fourth intermediate in the aqueous cleavage of the Si-N bond of Si(NHSiH3)(NH2)2-NHSiH3 (a cluster model of silicon nitride) by H2F3⁻, 3 further explicit waters, etchant at 1 mol/L, associative path; at this point: adduct / B3LYP-D4/C-PCM / Si–N_LG distance (LG: leaving group): 1.926 Å